Simulation summary

formula	space group	system	theory	remark	result
NiCoFe2B4	Pmm2, orthorhombic	SL with (m, n) = (1, 1)	PET-OMat-S (machine-learned potential)	-	bulk modulus 270 GPa
CdPbSeS	R3m, rhombohedral	-	DFT-LDA	-	hole mass (harmonic mean over directions) 0.414 m_e
PdNiCo6	Pmm2, orthorhombic	SL with (m, n) = (1, 1)	SevenNet-l3i5 (machine-learned potential)	-	bulk modulus 187 GPa
cobalt ditelluride	-	nanosheet, bilayer, 0° twist, Te atop Te	DFT-LDA	-	density of states within about 0.2 eV of the Fermi level 0.654 states/eV per atom
Au2AlPbO4	P-3m1	1 + 1 superlattice	SevenNet-0 (machine-learned potential)	-	elastic Debye temperature 231.4 K
HfZrNb2Se8	P2/m	-	r²SCAN+D3(BJ)	-	formation energy -1.22 eV/atom
InYCl2	-	nanosheet, bilayer, one layer rotated by 180°, Cl directly above In	PBE+D3(BJ)	-	density of states within about 0.2 eV of the Fermi level 0.994 states/eV per atom; binding energy of the two layers 0.253 J/m²
AgMgLi2	P4/mmm, tetragonal	SL with (m, n) = (1, 1)	r2SCAN meta-GGA	-	formation energy -0.12 eV/atom
WS2	-	sheet, two layers, parallel, S over W	PBE+D3(BJ)	doubtful	ionization energy 5.29 eV
SnTa6Sb	F4_132, cubic	SL with (m, n) = (2, 2)	PET-OMAD-S (machine-learned potential)	-	volume 18.0 Å³/atom
AlInO3	Cm, monoclinic	-	DFT (PBEsol)	-	mean electron effective mass 0.27 m_e
La2Pt2SiGe	Pmm2	2 + 2 superlattice	PET-OMat-S (machine-learned potential)	-	bulk modulus 99 GPa
GeBi2Te4	-	nanosheet, parallel bilayer, Te-on-Bi stacking	rev-vdW-DF2	-	computed band gap 0.75 eV
Nb2Ta2TiHfC6	P3m1, trigonal	SL with (m, n) = (1, 1)	PET-OMat-S (machine-learned potential)	-	formation energy -0.73 eV/atom
Cd2SSe	P-4m2	-	r2SCAN meta-GGA	-	computed band gap 1.15 eV
PtMnTe2	Pmma, orthorhombic	-	PET-OMat-S (machine-learned potential)	-	formation energy -0.15 eV/atom